DFT results

At the rev-vdW-DF2 level, an ordered monolayer of the thiol C8H18S (R-SH → RS* + ½ H2, R = octyl) on bare Cu(111) (3.64 molecules per nm², 1 per cell) (remark: this kind of calculation missed its lab check; without the metal adatoms that real thiolates bind; such tilts were far too large) shows a tail tilt angle θ from the surface normal of 53 °.